When the Ag (111)/anti-CdI2-structured Ta2C (01−12) interface is calculated with r²SCAN+rVV10, the interface separation energy is 2.56 J/m², the Wad (capped at 2γ_metal) is 2.48 J/m², the wetting angle is 0 deg and the interfacial spacing d is 2.03 angstrom.
We ran r²SCAN+rVV10 on Fm-3m CaF2(111) on P63/mmc Li3P(0001) and found that its work of separation per unit area is 0.401 J/m², its shortest distance across the interface is 1.97 angstrom and its interface dipole (ID) is -0.231 eV.
When cubic Rb2Se (111) grown on cubic MgAl2O4 (111), lattice match 2 is calculated with r²SCAN+rVV10, the work of separation per unit area is 1.54 J/m², the shortest distance across the interface is 2.43 angstrom and the interface dipole (ID) is -1.59 eV.
When Fd-3m TiW(111) [bcc (111)] on Fd-3m Si(111) is calculated with r²SCAN+rVV10 (remark: this method failed a lab check: work of separation), the work of separation per unit area is 4.60 J/m².
We ran r²SCAN+rVV10 on F-43m SiGe(110) on Pnma LaScO3(100) and found that its work of separation per unit area is 1.89 J/m², its shortest distance across the interface is 1.71 angstrom and its interface dipole (ID) is 2.24 eV.
When B1 TbTe (100) grown on cubic NdSe (100) is calculated with r²SCAN+rVV10, the work of separation per unit area is 0.939 J/m², the shortest distance across the interface is 2.80 angstrom and the contact potential difference (CPD) is 0.900 eV.
When hexagonal Cr2AlC (0001) grown on hexagonal CaIn2P2 (0001) is calculated with r²SCAN+rVV10 (remark: this method failed a lab check: work of separation), the work of separation per unit area is 2.66 J/m².
When the Cr (110)/ZrO2 (100) (polar orthorhombic hafnia type) interface is calculated with r²SCAN+rVV10 (remark: this method failed a lab check: a work of adhesion's change between two substrates), the interface separation energy is 2.20 J/m², the Wad (capped at 2γ_metal) is 2.20 J/m² and the wetting angle is 107 deg.